Computed values

HSE06 on r²SCAN geometries predicts that an O atom (bonded to 1 In, 2 Ga and 1 Zn; 3.44 Å from the defect) at interstitial H (charge +1; as a hydroxyl; nearest metals In at 2.3 Å, Ga at 2.6 Å, In at 2.6 Å, In at 2.7 Å and Ga at 2.9 Å) in a-InGaZnO (In:Ga:Zn = 2:2:1) (remark: such values missed their lab check; a learned potential made the glass) has a quadrupole coupling C_Q of ¹⁷O of 3.33 MHz.
DFT-r2SCAN predicts that a Zn atom (bonded to 4 O; 3.53 Å from the defect) at interstitial H (charge -1; as a hydroxyl; nearest metals Zn at 2.5 Å, Zn at 2.6 Å, In at 2.7 Å, Ga at 3.0 Å and Zn at 3.0 Å) in amorphous In-Ga-Zn oxide (In:Ga:Zn = 1:3:6) (remark: not checked against measurements; a learned potential made the glass; it may ionize in a larger cell; metals trap two of the electrons, and in HSE06 such forms are almost never as stable as charge +1; includes a lasting rearrangement of the glass; without the cell's charged background, about 0.2 eV higher per unit of positive charge; with the core hole its sign may differ) has an initial-state Zn 1s binding-energy shift (relative to its element's mean in the defect-free film) of -0.01 eV and an initial-state Zn 1s binding-energy shift (relative to the same atom without the defect) of -0.19 eV.
DFT-r2SCAN predicts that an O atom (neighbours Zn at 1.95 Å (which has 4 O), In at 2.04 Å (5 O), In at 2.05 Å (4 O); 5.42 Å from the defect) at an O vacancy holding one H (charge 0; as H on metal; the missing O was bonded to 1 In and 2 Zn; nearest metals Zn at 1.8 Å, Zn at 2.0 Å, In at 2.1 Å, In at 3.2 Å and Zn at 3.3 Å) in amorphous oxide of In and Zn in the atomic ratio 1:2 (remark: not checked against measurements; a learned potential made the glass; it may ionize in a larger cell; this form is never the stable one in HSE06) has an isotropic ¹⁷O hyperfine coupling of -66.4 MHz, a principal ¹⁷O hyperfine value (smallest in size) of -56.0 MHz, a principal ¹⁷O hyperfine value (middle in size) of -56.2 MHz and a principal ¹⁷O hyperfine value (largest in size) of -87.1 MHz.
r²SCAN on r²SCAN+rVV10 geometries predicts that a C atom (in C3H9Si; bonded to 3 H and Si; one of 2 alike) of reacted SiMe4 (split into C3H9Si (on Al and N) and CH3 (on Al)) on AlN(10-10) (clean surface) (surface coverage 1.08 nm⁻²) (remark: other products may be lower) has a Bader charge of C (ground state) of -0.74 e, a Bader charge of C (with the core hole, counting its charge) of -1.43 e and an adsorbate's gain of Bader electrons with the core hole (which overstates the charge transfer) of 0.14.